DFT results

formula, space group, system, functional, remark, result
a-Al2O3 on bixbyite-type In2O3(001), -, O atom (bonded to 3 Al at 1.79 to 1.82 Å; 4.6 Å into the amorphous Al2O3 from the interface) in a stack, HSE06 ΔSCF, atoms' shifts narrowly missed their lab check; one small model of the interface; includes this model's interface dipole, core-level O 1s binding-energy shift (relative to the mean line inside the bixbyite In2O3) 0.66 eV
silicon (Si), -, "defect pair of a carbon substitutional and a nitrogen substitutional (C_Si–N_Si), charge 0, spin 1/2, about C3v symmetry, nucleus: Si with 4 Si at 2.35 to 2.40 Å, 3.74 Å from the atom with the most spin, mean of 6 alike", HSE06, sensitive to the k-mesh; the isotropic part lacks core polarization, ²⁹Si principal hyperfine coupling constant (smallest in magnitude) -6.96 MHz; intermediate-magnitude principal value of the ²⁹Si hyperfine tensor -7.51 MHz; ²⁹Si HF tensor principal value Aii (largest in magnitude) -12.2 MHz
the gas-phase dissociative ionization e⁻ + SeOF → SeF + O⁺ + 2 e⁻, -, -, r2SCAN-D4//ωB97X-D3(BJ), not checked against measurements, thermochemical threshold Eth(0 K) 18.31 eV
zinc(II) oxide (ZnO), -, "defect pair of a gallium-for-zinc substitution and a zinc-site vacancy (Ga_Zn–V_Zn), charge -1, atom: O with 3 Zn at 1.88 to 1.89 Å, 2.1 Å from the defect", r2SCAN, -, ground-state q_Bader(O) -1.24 e; Bader charge difference Δq of O (defective minus pristine crystal) 0.03 e
polar orthorhombic (Pca21) Hf0.5Zr0.5O2 with Sc on 6.25% of the cation sites and compensating vacancies on 1.56% of the O sites, -, "(001) film at -1% biaxial strain, one quasi-random Hf15Zr15Sc2O63 cell, uniform polarization reversal with oxygen crossing the cation planes, through Pbcm", r2SCAN, the same calculation in r2SCAN+rVV10 missed its lab check; real films switch at far lower fields, "ideal coercive field from the steepest point of the switching energy profile, forward 18.0 MV/cm; theoretical intrinsic coercivity from the steepest slope of the polarization-reversal path, backward 18.1 MV/cm"
gas-phase dissociative ionization e⁻ + HfCl3(OPh) → HfCl2(OPh) + Cl⁺ + 2 e⁻, -, -, B2GP-PLYP-D3(BJ)//ωB97X-D3(BJ), not checked against measurements, thermochemical threshold Eth(0 K) 18.21 eV
solid C10H24Cl2N6Si (SMILES CN(C)C(=N[Si](Cl)(Cl)N=C(N(C)C)N(C)C)N(C)C), -, "molecular crystal, space group P21/c, 4 formula units per primitive cell, hypothetical packing copied from the Ge analogue", rev-vdW-DF2, this method missed its lab check on differences between like compounds; this functional's sublimation energies depend on the pseudopotentials, "sublimation energy excluding zero-point and thermal contributions 140.9 kJ/mol; latent heat of sublimation at 298 K, estimated by subtracting 2RT from the static energy 136.0 kJ/mol; negative of the intermolecular contribution to the lattice energy (−U_inter) 152.7 kJ/mol; ΔE_intra (crystal conformation → relaxed gas-phase conformation) -11.8 kJ/mol"
"InGaZnO4 (amorphous, low density, 4.75 g/cm³)", -, "Zn atom (bonded to 4 O; 3.36 Å from the defect) at an O vacancy holding one H (charge +1; as H on metal; the missing O was bonded to 1 In and 3 Zn; nearest metals Zn at 1.9 Å, In at 1.9 Å, Zn at 2.0 Å, Zn at 3.1 Å and Zn at 3.2 Å)", r2SCAN, such values missed their lab check; a learned potential made the glass, C_Q(⁶⁷Zn) -22.3 MHz; ηQ 0.55
pristine Ru(0001), -, "reaction Ru(tmm)(CO)3 → Ru(tmm)(CO)2* + CO* (Ru(tmm)(CO)3 = tricarbonyl(trimethylenemethane)ruthenium) at a full inhibitor layer of trimethylamine (bound by NMe3 → C3H8N* + ½ H2; 3.2 per nm²), less one molecule per cell,, at a gas pressure of 10 Pa, in a 1.57 nm² simulation cell", transition-state theory on optB88-vdW//r2SCAN+rVV10, "not checked against measurements; from a constrained structure, not a true saddle; the inhibitors move aside, over an unknown barrier; the top may be a constrained point on the way into the layer; with estimated vibrations", "log10 of net reaction events per site per second at 150 °C, disregarding competing reactions -0.3; log10 of net reaction events per site per second at 250 °C, disregarding competing reactions -0.4; log10 of net reaction events per site per second at 350 °C, disregarding competing reactions -0.4"
copper dialuminide (CuAl2), I4/mcm, "freestanding 0.49-nm-diameter nanowire oriented along the [110] direction, modeled as a periodic Al7Cu4 cell of 11 atoms", RPBE on rescaled r2SCAN geometries, partly reconstructed from the ideal cut, density of states at the Fermi level 0.421 states/(eV atom)
Pt-for-Ta substitution in amorphous Ta50Si20N30, -, mean value over the sites sampled, RPBE on r2SCAN geometries, not checked against measurements; a learned potential made the glass, substitutional energy with respect to bulk platinum and bulk tantalum 0.83 eV
Cl⁻ + ZrCl(OH)⁺ ion-pair channel of gas-phase ZrCl2(OH) under electron impact, -, -, r2SCAN-D4//ωB97X-D3(BJ), not checked against measurements, thermochemical threshold Eth(0 K) 8.47 eV
LiPt3B, P-62m, r2SCAN structure, r2SCAN, -, areal ballistic conductance for transport normal to the (0001) plane 0.919 ×10¹⁵ S/m²; areal ballistic conductance for transport normal to the (10-10) plane 0.349 ×10¹⁵ S/m²; areal ballistic conductance for transport normal to the (11-20) plane 0.339 ×10¹⁵ S/m²; areal ballistic conductance for transport normal to the (10-11) plane 0.870 ×10¹⁵ S/m²
platinum (Pt), -, "V_Pt-mediated Mg_Pt diffusion, path: the lowest for long-range travel", RPBE, a rival form or path lies close; the same calculation in PBEsol missed its lab check, "ΔVm (> 0 if the migration barrier rises under compression) 3.5 Å^3; rate of change of the diffusion barrier with equibiaxial tensile strain in the (111) plane, lowest value over orientations -67 meV/%; highest slope of migration energy vs. tensile biaxial strain in the (111) plane among hop orientations -8 meV/%; (∂Em/∂ε)_min over orientations, uniaxial stress along [100], tension positive -89 meV/%; max. dE_m/dε over orientations (uniaxial stress ∥ [100], tensile ε > 0) 40 meV/%"
pair of neutral Sn and Xe atoms in vacuum, -, "lowest-lying state found, unrestricted orbitals", scalar-relativistic r2SCAN, "spin-contaminated, so the true ground state's may differ", twice the total spin projection (2S_z) at 0.6 Å 2; twice the total spin projection (2S_z) at 0.8 Å 2
calcium interstitial in amorphous AlN, -, "in the 0 charge state, mean over the most stable site of each cell", HSE06 on r2SCAN geometries, not checked against measurements; a learned potential made the glass, solution energy relative to a free calcium atom -1.36 eV
β-zirconium monosilicide, -, "orientation-averaged, single crystal, diffuse surface scattering (p = 0)", r2SCAN + a Boltzmann size-effect model, not checked against measurements; its bulk resistivity comes from a calculation that missed its lab check, "ρ_film (5 nm, 295 K) 35.2 μΩ-cm; ρ_film (10 nm, 295 K) 24.8 μΩ-cm; ρ_film (20 nm, 295 K) 19.0 μΩ-cm; ρ_film (50 nm, 295 K) 15.3 μΩ-cm"
O-vacancy defect in a-In-Ga-Zn-O of metal composition In:Ga:Zn = 1:4:1 (atomic), -, "mean over 9 sites with 3 Ga around the O site, Fermi level at the conduction band minimum, against ½O2", HSE06, "a learned potential made the glass; not checked against measurements; some of its traps are shallow in r2SCAN, and may ionise in a larger cell", energy required to form the defect in charge state 0 3.80 eV
gaseous RhHCl2, -, -, PBE0-D3(BJ)//ωB97X-D3(BJ), -, singlet–triplet energy difference (singlet minus triplet) 18.5 kJ/mol
Cl at the Σ5 (210)[001] symmetric tilt grain boundary in fcc Ir, -, "substituting for Ir, 1.21 solute atoms per nm²", r2SCAN, -, "minimum Cl-Ir distance 2.42 angstrom; net atomic charge of the Cl solute from Bader analysis -0.35 e; increase in normal expansion over the pure, solute-free grain boundary 0.06 angstrom"
AlN(0001) with 3/4 ML NH2 and 1/4 ML NH3 on the top-layer Al atoms, -, "bis(2,4-dimethylpentadienyl)ruthenium adsorbed, lateral cell area: 1.00 nm²", transition-state theory on HSE06-D3(BJ)//r2SCAN+rVV10, not checked against measurements; the polar slab has an unscreened field, Arrhenius E_des for intact molecular desorption at 250 °C 0.62 eV; decadic logarithm of the molecular desorption rate constant in s⁻¹ at 150 °C 10.0; decadic logarithm of the molecular desorption rate constant in s⁻¹ at 250 °C 11.4; decadic logarithm of the molecular desorption rate constant in s⁻¹ at 350 °C 12.3; decadic logarithm of the molecular desorption rate constant in s⁻¹ at 450 °C 13.0
"dissociative attachment of a free electron to PtBr4 (gas phase, products PtBr3⁻ and Br)", -, -, CCSD(T)//ωB97X-D3(BJ), not checked against measurements; a ground state's spin is unsure, thermochemical threshold Eth(0 K) -2.71 eV
amorphous Si3N4 with 4.3 NH2 and 4.3 NH per nm², -, "reaction hexyne → C6H10* (in which the surface's Si-N bond parts; hexyne = 3-hexyne), 1.16 nm² cell, gas at 10 Pa", transition-state theory on optB88-vdW//r2SCAN+rVV10, r2SCAN+rVV10 missed its lab check on sticking probabilities; its edge-sharing tetrahedra may be unusually reactive; one patch of a glass that a learned potential made; the adsorbed and transition states count from slightly different forms of the surface; the reference surface relaxed to a lower form; the slab has a lower form; the surface rearranged as it relaxed; with estimated vibrations, base-10 logarithm of the unimolecular rate constant from the adsorbed state in s⁻¹ at 250 °C -6.7
gas-phase reaction Ru(OAc)3 → Ru(OAc)2 + OAc, -, -, r2SCAN-D4//PBE0-D3(BJ), not checked against measurements, bond dissociation enthalpy at 298 K 321.0 kJ/mol
pair of neutral Sr and Zr atoms in vacuum, -, "zero of energy at infinitely separated atoms, lowest electronic state obtained", scalar-relativistic MP2, not checked against measurements, interatomic potential at 1.1 Å 136.6 eV; interatomic potential at 1.2 Å 91.64 eV; interatomic potential at 1.3 Å 61.20 eV; interatomic potential at 1.4 Å 41.14 eV; interatomic potential at 1.5 Å 27.68 eV; interatomic potential at 1.6 Å 18.61 eV
amorphous In-Ga-Zn oxide (In:Ga:Zn = 2:1:3), -, "O atom (bonded to 1 Ga and 3 Zn; to 1 In and 3 Zn without the defect; 1.70 Å from the defect) at an O vacancy (charge 0; the missing O was bonded to 1 In, 1 Ga and 2 Zn; nearest metals Zn at 1.7 Å, In at 1.7 Å, Ga at 2.0 Å, Zn at 2.4 Å and Zn at 3.5 Å)", LAK on r2SCAN geometries, such values missed their lab check; a learned potential made the glass; it may ionize in a larger cell; includes a lasting rearrangement of the glass, ¹⁷O C_Q -1.42 MHz
"atomic Cl adsorbed on hydroxylated α-Al2O3(0001), with 15.3 bridging OH per nm²", -, coverage of 0.73 × 10¹⁴ cm⁻², r2SCAN+rVV10, not checked against measurements, E_ads (negative for stable adsorption) -1.10 eV; E_ads (vs. ½ Cl2) 0.21 eV
amorphous 1:1:2 indium-gallium-zinc oxide, -, "Ga atom (bonded to 4 O at 1.79 to 1.94 Å), defect-free, melt-quenched sample 6", r2SCAN, "such values missed their lab check; a learned potential made the glass; the sign means little, as η is near 1", NQCC C_Q for Ga-71 14.0 MHz; ηQ 0.99
"dissociative attachment of a free electron to BHI (gas phase, products BH⁻ and I)", -, -, r2SCAN-D4//ωB97X-D3(BJ), not checked against measurements, thermochemical threshold Eth(0 K) 2.85 eV
gas-phase dissociative ionization e⁻ + Ta(NEt)Cl3 → TaCl3 + NEt⁺ (rearranged) + 2 e⁻, -, -, B2GP-PLYP-D3(BJ)//ωB97X-D3(BJ), not checked against measurements; a ground state's spin is unsure, thermochemical threshold Eth(0 K) 13.39 eV
monoclinic HfO2, P21/c, "C on O's site next to a vacancy of O, charge -2, on the O site with 4 Hf at 2.14 to 2.25 Å, atom: C with 4 Hf at 2.08 to 2.15 Å and 1 O at 2.63 Å, part of the defect", PBEsol ΔSCF on r2SCAN geometries, such values missed their lab check, C 1s core-level binding energy shift relative to interstitial C in charge state +4 -11.58 eV
amorphous 4:1:1 indium-gallium-zinc oxide, -, "In atom (bonded to 5 O; 3.93 Å from the defect) at interstitial H (charge -1; as H on metal; nearest metals Zn at 1.7 Å, In at 2.1 Å, Ga at 2.2 Å, In at 3.2 Å and In at 3.7 Å)", HSE06 on r2SCAN geometries, "such values missed their lab check, which had only other elements; a learned potential made the glass; usually not the lowest form at this charge; includes a lasting rearrangement of the glass", indium-115 quadrupolar coupling C_Q 236 MHz